r²SCAN predicts that La6Pt2In [C2/m] has a ħω_p of 2.55 eV, a vF,rms of 2.95 ×10⁵ m/s, a figure of merit ρ0λ of 23.7 ×10⁻¹⁶ Ω m², a minimum plasma energy ħω_p of 2.38 eV, a maximum plasma frequency of 2.77 eV and a resistivity × MFP along the best axis of 20.3 ×10⁻¹⁶ Ω m².
r²SCAN predicts that L12 UTl3 has a ħω_p of 4.61 eV, a vF,rms of 6.12 ×10⁵ m/s and a figure of merit ρ0λ of 15.7 ×10⁻¹⁶ Ω m².
r²SCAN gives VNiZn2 [P4mm] a ħω_p of 3.61 eV, a vF,rms of 4.17 ×10⁵ m/s, a figure of merit ρ0λ of 18.2 ×10⁻¹⁶ Ω m², a minimum plasma energy ħω_p of 3.41 eV, a maximum plasma frequency of 3.70 eV and a resistivity × MFP along the best axis of 16.0 ×10⁻¹⁶ Ω m².
r²SCAN gives Ti2Fe [Cmcm] a ħω_p of 3.25 eV, a vF,rms of 2.82 ×10⁵ m/s, a figure of merit ρ0λ of 14.6 ×10⁻¹⁶ Ω m², a minimum plasma energy ħω_p of 1.63 eV, a maximum plasma frequency of 4.42 eV and a resistivity × MFP along the best axis of 8.42 ×10⁻¹⁶ Ω m².
r²SCAN predicts that Sc6GeC2S3 [C2/m] has a ħω_p of 2.12 eV, a vF,rms of 4.95 ×10⁵ m/s, a figure of merit ρ0λ of 55.9 ×10⁻¹⁶ Ω m², a minimum plasma energy ħω_p of 1.87 eV, a maximum plasma frequency of 2.47 eV and a resistivity × MFP along the best axis of 38.3 ×10⁻¹⁶ Ω m².
r²SCAN gives hcp thallium a ħω_p of 7.45 eV, a vF,rms of 12.5 ×10⁵ m/s, a figure of merit ρ0λ of 11.5 ×10⁻¹⁶ Ω m², a minimum plasma energy ħω_p of 6.94 eV, a maximum plasma frequency of 8.38 eV and a resistivity × MFP along the best axis of 9.01 ×10⁻¹⁶ Ω m².
r²SCAN predicts that Ba2PtAuIn4 [Amm2] has a ħω_p of 3.84 eV, a vF,rms of 5.55 ×10⁵ m/s, a figure of merit ρ0λ of 19.7 ×10⁻¹⁶ Ω m², a minimum plasma energy ħω_p of 3.20 eV, a maximum plasma frequency of 4.19 eV and a resistivity × MFP along the best axis of 17.4 ×10⁻¹⁶ Ω m².
r²SCAN gives Ba2Au7Ge [P-4m2] a ħω_p of 3.69 eV, a vF,rms of 7.01 ×10⁵ m/s, a figure of merit ρ0λ of 26.3 ×10⁻¹⁶ Ω m², a minimum plasma energy ħω_p of 2.08 eV, a maximum plasma frequency of 4.27 eV and a resistivity × MFP along the best axis of 19.7 ×10⁻¹⁶ Ω m².
r²SCAN predicts that Ag2ZnGa8 [C2/m] has a ħω_p of 5.77 eV, a vF,rms of 9.09 ×10⁵ m/s, a figure of merit ρ0λ of 14.3 ×10⁻¹⁶ Ω m², a minimum plasma energy ħω_p of 5.06 eV, a maximum plasma frequency of 6.47 eV and a resistivity × MFP along the best axis of 11.5 ×10⁻¹⁶ Ω m².
r²SCAN predicts that Sc2Cu5Al5 [Pmmm] has a ħω_p of 4.62 eV, a vF,rms of 6.36 ×10⁵ m/s, a figure of merit ρ0λ of 15.2 ×10⁻¹⁶ Ω m², a minimum plasma energy ħω_p of 4.40 eV, a maximum plasma frequency of 5.01 eV and a resistivity × MFP along the best axis of 13.8 ×10⁻¹⁶ Ω m².
r²SCAN predicts that Sc3Cu2In4 [C2/m] has a ħω_p of 4.21 eV, a vF,rms of 5.12 ×10⁵ m/s, a figure of merit ρ0λ of 15.2 ×10⁻¹⁶ Ω m², a minimum plasma energy ħω_p of 3.66 eV, a maximum plasma frequency of 5.11 eV and a resistivity × MFP along the best axis of 11.7 ×10⁻¹⁶ Ω m².
r²SCAN predicts that ScAl5 [Cmmm] has a ħω_p of 5.82 eV, a vF,rms of 8.32 ×10⁵ m/s, a figure of merit ρ0λ of 13.0 ×10⁻¹⁶ Ω m², a minimum plasma energy ħω_p of 5.25 eV, a maximum plasma frequency of 6.29 eV and a resistivity × MFP along the best axis of 11.6 ×10⁻¹⁶ Ω m².
r²SCAN predicts that CrSnSeF2 [P4/mmm] has a ħω_p of 1.85 eV, a vF,rms of 3.68 ×10⁵ m/s, a figure of merit ρ0λ of 57.3 ×10⁻¹⁶ Ω m², a minimum plasma energy ħω_p of 1.77 eV, a maximum plasma frequency of 1.99 eV and a resistivity × MFP along the best axis of 50.6 ×10⁻¹⁶ Ω m².
r²SCAN gives CuGa5 [P2_1/m] a ħω_p of 6.33 eV, a vF,rms of 9.49 ×10⁵ m/s, a figure of merit ρ0λ of 12.3 ×10⁻¹⁶ Ω m², a minimum plasma energy ħω_p of 5.35 eV, a maximum plasma frequency of 7.05 eV and a resistivity × MFP along the best axis of 10.1 ×10⁻¹⁶ Ω m².
r²SCAN predicts that Y2HfIr2In3 [Amm2] has a ħω_p of 3.56 eV, a vF,rms of 4.72 ×10⁵ m/s, a figure of merit ρ0λ of 20.1 ×10⁻¹⁶ Ω m², a minimum plasma energy ħω_p of 2.73 eV, a maximum plasma frequency of 4.71 eV and a resistivity × MFP along the best axis of 12.9 ×10⁻¹⁶ Ω m².
r²SCAN predicts that CaNbO3 [R3c] has a ħω_p of 4.12 eV, a vF,rms of 5.03 ×10⁵ m/s, a figure of merit ρ0λ of 14.8 ×10⁻¹⁶ Ω m², a minimum plasma energy ħω_p of 4.06 eV, a maximum plasma frequency of 4.22 eV and a resistivity × MFP along the best axis of 14.1 ×10⁻¹⁶ Ω m².
r²SCAN gives SrPdAuGe2 [I-4m2] a ħω_p of 5.23 eV, a vF,rms of 6.85 ×10⁵ m/s, a figure of merit ρ0λ of 13.5 ×10⁻¹⁶ Ω m², a minimum plasma energy ħω_p of 4.91 eV, a maximum plasma frequency of 5.82 eV and a resistivity × MFP along the best axis of 12.0 ×10⁻¹⁶ Ω m².
r²SCAN gives Sr2MgCu3Sb4 [P-4m2] a ħω_p of 4.44 eV, a vF,rms of 13.8 ×10⁵ m/s, a figure of merit ρ0λ of 34.6 ×10⁻¹⁶ Ω m², a minimum plasma energy ħω_p of 0.42 eV, a maximum plasma frequency of 5.42 eV and a resistivity × MFP along the best axis of 23.2 ×10⁻¹⁶ Ω m².
r²SCAN gives NiCu4Au5 [P4/mmm] a ħω_p of 6.91 eV, a vF,rms of 8.95 ×10⁵ m/s and a figure of merit ρ0λ of 9.53 ×10⁻¹⁶ Ω m².
r²SCAN predicts that Pd7AuGa2 [I4/mmm] has a ħω_p of 5.12 eV, a vF,rms of 6.61 ×10⁵ m/s, a figure of merit ρ0λ of 14.0 ×10⁻¹⁶ Ω m², a minimum plasma energy ħω_p of 4.44 eV, a maximum plasma frequency of 5.42 eV and a resistivity × MFP along the best axis of 12.6 ×10⁻¹⁶ Ω m².
r²SCAN gives Ni2PdCu6 [P-6m2] a ħω_p of 6.31 eV, a vF,rms of 6.18 ×10⁵ m/s, a figure of merit ρ0λ of 7.99 ×10⁻¹⁶ Ω m², a minimum plasma energy ħω_p of 4.73 eV, a maximum plasma frequency of 6.96 eV and a resistivity × MFP along the best axis of 6.39 ×10⁻¹⁶ Ω m².
r²SCAN predicts that V4W3Ru [Pmmm] has a ħω_p of 5.76 eV, a vF,rms of 6.53 ×10⁵ m/s, a figure of merit ρ0λ of 10.4 ×10⁻¹⁶ Ω m², a minimum plasma energy ħω_p of 5.51 eV, a maximum plasma frequency of 6.07 eV and a resistivity × MFP along the best axis of 9.28 ×10⁻¹⁶ Ω m².
r²SCAN predicts that La6YAg5 [Cmmm] has a ħω_p of 2.30 eV, a vF,rms of 2.81 ×10⁵ m/s, a figure of merit ρ0λ of 28.2 ×10⁻¹⁶ Ω m², a minimum plasma energy ħω_p of 2.20 eV, a maximum plasma frequency of 2.44 eV and a resistivity × MFP along the best axis of 25.8 ×10⁻¹⁶ Ω m².
r²SCAN+U gives Cu3Ru4O12 [Im-3] a ħω_p of 2.98 eV, a vF,rms of 3.80 ×10⁵ m/s, a figure of merit ρ0λ of 21.8 ×10⁻¹⁶ Ω m² and a current spin polarization of -100 %.
r²SCAN gives Ti8CrBi2 [Immm] a ħω_p of 1.77 eV, a vF,rms of 1.86 ×10⁵ m/s, a figure of merit ρ0λ of 32.1 ×10⁻¹⁶ Ω m², a minimum plasma energy ħω_p of 1.53 eV, a maximum plasma frequency of 2.13 eV and a resistivity × MFP along the best axis of 24.6 ×10⁻¹⁶ Ω m².
r²SCAN+rVV10 gives Nb2RhTe6 [C2/m] a ħω_p of 2.74 eV, a vF,rms of 4.08 ×10⁵ m/s, a figure of merit ρ0λ of 27.6 ×10⁻¹⁶ Ω m², a minimum plasma energy ħω_p of 1.61 eV, a maximum plasma frequency of 3.89 eV and a resistivity × MFP along the best axis of 14.2 ×10⁻¹⁶ Ω m².
r²SCAN predicts that Sr2AuUS5 [Cmc2_1] has a ħω_p of 1.28 eV, a vF,rms of 2.15 ×10⁵ m/s, a figure of merit ρ0λ of 73.0 ×10⁻¹⁶ Ω m², a minimum plasma energy ħω_p of 0.09 eV, a maximum plasma frequency of 1.77 eV and a resistivity × MFP along the best axis of 35.4 ×10⁻¹⁶ Ω m².
r²SCAN gives Sr2Ag2RuO6 [C2/m] a ħω_p of 0.84 eV, a vF,rms of 1.03 ×10⁵ m/s, a figure of merit ρ0λ of 82.3 ×10⁻¹⁶ Ω m², a minimum plasma energy ħω_p of 0.74 eV, a maximum plasma frequency of 0.94 eV and a resistivity × MFP along the best axis of 65.7 ×10⁻¹⁶ Ω m².
r²SCAN predicts that NiCu3 [P2/m] has a ħω_p of 6.31 eV, a vF,rms of 6.02 ×10⁵ m/s, a figure of merit ρ0λ of 7.66 ×10⁻¹⁶ Ω m², a minimum plasma energy ħω_p of 5.98 eV, a maximum plasma frequency of 6.51 eV and a resistivity × MFP along the best axis of 6.55 ×10⁻¹⁶ Ω m².
r²SCAN predicts that La2Ru7B8 [P4_2/m] has a ħω_p of 1.49 eV, a vF,rms of 3.08 ×10⁵ m/s, a figure of merit ρ0λ of 83.4 ×10⁻¹⁶ Ω m², a minimum plasma energy ħω_p of 0.83 eV, a maximum plasma frequency of 2.31 eV and a resistivity × MFP along the best axis of 41.5 ×10⁻¹⁶ Ω m².
r²SCAN predicts that Ti3AgZn4 [Pmmm] has a ħω_p of 2.24 eV, a vF,rms of 2.22 ×10⁵ m/s, a figure of merit ρ0λ of 24.0 ×10⁻¹⁶ Ω m², a minimum plasma energy ħω_p of 1.86 eV, a maximum plasma frequency of 2.58 eV and a resistivity × MFP along the best axis of 18.1 ×10⁻¹⁶ Ω m².
r²SCAN gives Ca5Zn4Sn [P4/mmm] a ħω_p of 5.14 eV, a vF,rms of 6.71 ×10⁵ m/s, a figure of merit ρ0λ of 13.5 ×10⁻¹⁶ Ω m², a minimum plasma energy ħω_p of 4.17 eV, a maximum plasma frequency of 5.57 eV and a resistivity × MFP along the best axis of 11.6 ×10⁻¹⁶ Ω m².